r²SCAN on r²SCAN+rVV10 geometries gives a surface Ta atom (bonded to 5 N, and to C of the adsorbate; 0.5 Å below the adsorbate-free surface's top heavy atom) beside intact adsorbed acetone on bare cubic TaN(100), distorted (coverage 0.65 per nm²) (remark: the thin slab distorts; the surface is metastable, as it has a lower form) a Q_Bader of Ta (ground state) of 1.89 e and a Bader charge on Ta in the core-hole state, including the charge of the hole of 1.37 e.
r²SCAN gives interstitially incorporated Ta in amorphous Si3N4 (charge +1, mean over cells' lowest sites) (remark: a learned potential made the glass; the guest binds to a flaw of the glass in some cells) a Bader charge on the Ta atom of 1.98 e and a N↑ − N↓ of 0.0 μB.
r²SCAN on r²SCAN+rVV10 geometries predicts that a Ta atom (bonded to 4 N, and to Si of the surface) of intact adsorbed Ta(NtBu)(NEt2)3 on bare (100)-oriented silicon surface with asymmetric dimers in a primitive (2×2) pattern (coverage 0.42 per nm²) (remark: at best metastable, as a reacted form is lower; less sure, as electrons probably drifted into a level that the hole pulls down) has a Bader charge on Ta in the core-hole state, including the charge of the hole of 1.89 e and a Bader electron gain ΔN of the adsorbate in response to core ionization (overestimates the transferred charge) of 0.56.
r²SCAN gives Si2 Ta1 (space group P6_222, #180) (C40 structure) a Bader charge of Ta on the site beside 10 Si of 0.93 e and a QB of Si (5 Si + 5 Ta neighbours) of -0.46 e.
r²SCAN predicts that a Ta atom (bonded to 5 N at 2.05 to 2.18 Å; 2.2 Å from the defect's centre; in the electrode's outer plane) at an O vacancy (2.0 Å into the amorphous Al2O3 from the electrode's outer plane) in a stack of a-Al2O3 between two TaN(001) contacts (4.8 extra O/nm²) (remark: one small model of the interface; the stack has a lower, rebuilt form; includes a wider rearrangement of the stack) has a topological (Bader) charge of Ta in the ground state of 2.16 e.
r²SCAN predicts that Ta(i) migration in C1 Hf1 (space group Fm-3m, #225) has a Bader charge of Ta in the lowest-energy configuration of 1.30 e, a local magnetic moment on Ta in the most stable configuration of 0 μB, a defect-induced volume change upon relaxation, lowest-energy state of 29.2 Å³, a minimum Ta-C distance in the ground state of 2.01 Å and a minimum Ta-Hf distance in the ground state of 2.48 Å.
r²SCAN on r²SCAN+rVV10 geometries gives a Ta atom (in C10H31N5Ta, which has no bond to the surface; bonded to 5 N) of reacted Ta(NMe2)5 (turned into C10H31N5Ta (with H from the slab, with no bond to the surface)) on β-Si3N4(0001) with 6.0 OH and 6.0 NH per nm² (coverage 0.67 per nm²) (remark: the surface is metastable, as it has a lower form; other products may be lower) a Q_Bader of Ta (ground state) of 2.51 e, a Bader charge on Ta in the core-hole state, including the charge of the hole of 2.23 e and a Bader electron gain ΔN of the adsorbate in response to core ionization (overestimates the transferred charge) of 0.06.
r²SCAN on r²SCAN+rVV10 geometries gives a Ta atom (in C8H24N4Ta; bonded to 4 N, and to O of the surface) of the adsorbed product of the step O-H* + Ta(NMe2)5 → O-Ta(NMe2)4* + HNMe2 on hydroxylated anatase TiO2(001), with 4.7 terminal OH per nm² (coverage 0.78 per nm²) (remark: the real surface's full reconstruction is left out; the product may have lower forms) a Q_Bader of Ta (ground state) of 2.56 e, a Bader charge on Ta in the core-hole state, including the charge of the hole of 2.30 e and a Bader electron gain ΔN of the adsorbate in response to core ionization (overestimates the transferred charge) of 0.21.
r²SCAN gives Mo-site Ta in Al1 Mo3 (space group Pm-3n, #223) a Bader charge on Ta of 0.36 e, an atomic magnetic moment of tantalum of 0 μB, an Ω_rel of 2.6 Å³, a shortest Ta-Mo interatomic distance of 2.51 Å and a shortest Ta-Al interatomic distance of 2.78 Å.